Computed values

Crystal  Symmetry  Functional  Volume [Å³/atom]
Ge2SeS3  P2221, orthorhombic  DFT (r2SCAN)  25.3